Calculations on PdNi2Ga (P4/mmm, no. 123) (under biaxial strain of +1.6% in the (110) plane) with PET-OMat-S (machine-learned potential) yield an energy relative to the unstrained cell of 5.394 meV/atom and a mean in-plane stress, positive in tension of 4.197 GPa.
Experiment gives unstrained LaNbO4 (fergusonite, C2/c) a refractive index of 2.187 (single crystal, greatest principal value). With PBEsol, we obtain for m-lanthanum niobate (under biaxial strain of -2% in the (010) plane) a lowest optical phonon at the zone centre (negative if imaginary) of 111.6 cm⁻¹, a mean electronic relative permittivity of 4.963 and a long-wavelength refractive index (mean over directions) of 2.228.
Calculations on SnGe5Pb2 (R3m, no. 160) with r2SCAN yield a density of 6.382 g/cm³, a mean distance to the nearest neighbour of 2.588 Å, a lattice constant a of 3.997 Å, a lattice constant c of 50.55 Å and a mean distance from the Pb site to its 4 nearest neighbours of 3.189 Å.
Calculations on In5P2As3 (R3m, no. 160) with optB88-vdW yield a volume of 28.6 Å³/atom.
With rev-vdW-DF2, we obtain for La4SbAs3 (Pm-3m, no. 221) a calculated band gap of 0.00 eV.
Calculations on SnZrI5Cl (P1, no. 1) with PBEsol yield a static dielectric constant of 34.6.
With HSE06, we obtain for Rb4SeTe (R-3m, no. 166) (remark: doubtful) a hole mass (harmonic mean over directions) of 2.551 m_e.
In the lab, Ca3V2O8 (R3c) shows a formation enthalpy of -3782.5 kJ/mol (298 K). Calculations on calcium orthovanadate (C2/m, no. 12) with N12 yield a formation energy of -2.75 eV/atom.
With PBEsol, we obtain for NbW (Fd-3m, no. 227) (uniaxial strain ∥ [001]: -1%) a volume of 16.4 Å³/atom.
Calculations on MgCdS2 (R3m, no. 160) (under biaxial strain of -1.5% in the (0001) plane) with WC yield a calculated band gap of 1.75 eV.
Calculations on TaPd2Ni (P4/mmm, no. 123) (under biaxial strain of -3.6% in the (001) plane) with HSE03 yield a density of states within about 0.2 eV of the Fermi level of 0.702 states/eV per atom, a spin polarisation near the Fermi level of 75.76 %, a largest spin moment on one atom of 0.418 μB, an energy relative to the unstrained cell of 42.72 meV/atom and a mean in-plane stress, positive in tension of -14.31 GPa.
With PBEsol, we obtain for CdInPTe (R3m) a shear modulus (Hill average) of 20.54 GPa, a Young's modulus (Hill average) of 54.37 GPa, an elastic constant C11 of 81.89 GPa, an elastic constant C12 of 35.44 GPa, an elastic constant C13 of 32.91 GPa and an elastic constant C33 of 96.47 GPa.
Calculations on NaFeO3 (R-3) with LDA+U yield a calculated smallest direct gap of 1.565 eV.
Calculations on Sr2TiNbO6 (I4/m, no. 87) with PBEsol yield a density of 5.535 g/cm³, a mean distance to the nearest neighbour of 2.111 Å, a lattice constant a of 5.579 Å, a lattice constant c of 7.943 Å and a mean distance from the Ti site to its 6 nearest neighbours of 1.972 Å.
Calculations on Ba2CuAuO4 (P4/mmm) with PBEsol yield an elastic constant C33 of 103.1 GPa, an elastic constant C44 of 18.97 GPa, a largest spin moment on one atom of 0.149 μB, a Poisson's ratio (Hill average) of 0.316, a longitudinal speed of sound in a polycrystal of 3.949 km/s and a transverse speed of sound in a polycrystal of 2.047 km/s.
With PET-MAD-S 1.6 (machine-learned potential), we obtain for NaBrF2 (P6_3/mmc, no. 194) (uniaxial strain ∥ [0001]: -0.5%) a volume of 18.1 Å³/atom.
With HSE06, we obtain for Hg2Zn3S5 (R3m, no. 160) (+2% strain along [11-20], no Poisson relaxation) a calculated band gap of 1.52 eV.
Calculations on HfZrSnSe6 (P312, no. 149) (under biaxial strain of -1.5% in the (0001) plane) with PET-OMat-S+D3(BJ) (machine-learned potential) yield a volume of 24.5 Å³/atom.
With r2SCAN+rVV10, we obtain for K2CoF2Br2 (C2/m) (-1% biaxial strain in the (001) plane) a net magnetic moment of 0.43 μB/atom.
Calculations on LiLu2RuO6 (P2_1/c, no. 14) (uniaxial strain ∥ [010]: -1.6%) with r2SCAN yield a largest spin moment on one atom of 1.761 μB, an energy relative to the unstrained cell of 1.553 meV/atom and a uniaxial stress, positive in tension of -2.843 GPa.
Calculations on AgSn2Te3 (Immm, no. 71) (uniaxial strain ∥ [010]: +2%) with LDA (remark: without LO-TO splitting) yield a highest zone-center phonon frequency of 125 cm-1.
With SOGGA, we obtain for D023 Pd3In (remark: doubtful: the average over energy may be far from the value at the Fermi level itself, and can even change the other way) a density of states within about 0.2 eV of the Fermi level of 0.532 states/eV per atom.
With r2SCAN, we obtain for Al3NPAs (P3m1, no. 156) a volume of 17.6 Å³/atom.
Calculations on PdPtF6 (R-3) (+0.5% uniaxial strain along [0001]) with OFR2 yield a density of states within about 0.2 eV of the Fermi level of 1.070 states/eV per atom.
With SG4, we obtain for LaCo2Ga5 (Immm, no. 71) a density of states within about 0.4 eV of the Fermi level of 0.554 states/eV per atom.
With PBEsol, we obtain for SbAlF6 (R-3, no. 148) a mean electron effective mass of 0.97 m_e.
With rMS-RPBEl, we obtain for aluminum antimonide (P6_3/mmc, no. 194) (under biaxial strain of -2% in the (0001) plane) (remark: doubtful) an energy relative to the unstrained cell of 3.633 meV/atom.
Calculations on CdNi2Ga (P4/mmm) (on the lattice of MgNi2Ga) with HSE06 yield a calculated band gap of 0.00 eV.
Calculations on CoNiCuAl3 (Amm2, no. 38) with HSE06 yield a volume of 12.4 Å³/atom.
Calculations on Tl4BiSb3 (I4/mmm, no. 139) (using the In4BiSb3 cell parameters) with rVV10 yield a lowest optical phonon at the zone centre (negative if imaginary) of -73.71 cm⁻¹.
Calculations on Mg6CdZnTe8 (P4/mmm, no. 123) with r2SCAN yield a formation energy of -0.81 eV/atom.
Calculations on Zn4Si (Im-3m) with PBEsol yield a formation energy of 0.31 eV/atom.